Computed values

[ωB97X-D3(BJ)] gaseous MoOF3: electric dipole moment = 1.41 D
[ωB97M-V without VV10//ωB97X-D3(BJ)] gaseous HfCl4(PMe3), name: tetrachloro(trimethylphosphine)hafnium: electric dipole moment = 6.50 D
[PBE0-D3(BJ)] gaseous SiCl3(NC4H8), NC4H8: pyrrolidino: electric dipole moment = 2.94 D, ε_HOMO = -7.17 eV, calculated E_LUMO − E_HOMO = 6.79 eV, vibrational zero-point energy = 330.8 kJ/mol, standard entropy S° at 298 K = 440 J/(mol K), harmonic wavenumber of the strongest infrared band = 1134 1/cm
[scalar-relativistic r2SCAN] neutral Li atom interacting with a neutral Sr atom in vacuum, most stable electronic state found, plus sign indicates excess positive charge on the Sr side: dipole moment function μ(R) at R = 0.8 Å = 1.92 D, dipole moment function μ(R) at R = 0.9 Å = 2.73 D, dipole moment function μ(R) at R = 1 Å = 3.43 D, dipole moment function μ(R) at R = 1.1 Å = 3.94 D, dipole moment function μ(R) at R = 1.2 Å = 4.24 D, dipole moment function μ(R) at R = 1.3 Å = 4.35 D
[scalar-relativistic r2SCAN] neutral H atom interacting with a neutral Co atom in vacuum, most stable electronic state found, plus sign indicates excess positive charge on the Co side: dipole moment function μ(R) at R = 0.25 Å = 0.45 D, dipole moment function μ(R) at R = 0.3 Å = 0.53 D, dipole moment function μ(R) at R = 0.35 Å = 0.62 D, dipole moment function μ(R) at R = 0.4 Å = 0.87 D, dipole moment function μ(R) at R = 0.45 Å = 0.95 D, dipole moment function μ(R) at R = 0.5 Å = 1.02 D
[scalar-relativistic r2SCAN] neutral Cl atom interacting with a neutral Cu atom in vacuum, most stable electronic state found, plus sign indicates excess positive charge on the Cu side: dipole moment function μ(R) at R = 0.5 Å = -1.28 D, dipole moment function μ(R) at R = 0.6 Å = -1.74 D, dipole moment function μ(R) at R = 0.7 Å = -1.07 D, dipole moment function μ(R) at R = 0.8 Å = 0.01 D, dipole moment function μ(R) at R = 0.9 Å = 0.93 D, dipole moment function μ(R) at R = 1 Å = 1.63 D
[ωB97X-D3(BJ)] gaseous Rh(SiHCl2)(CO)2: electric dipole moment = 1.00 D
[PBE0-D3(BJ)] gaseous SeCl(OtBu): electric dipole moment = 2.57 D, ε_HOMO = -6.51 eV, calculated E_LUMO − E_HOMO = 4.66 eV, vibrational zero-point energy = 333.8 kJ/mol, standard entropy S° at 298 K = 403 J/(mol K), harmonic wavenumber of the strongest infrared band = 887 1/cm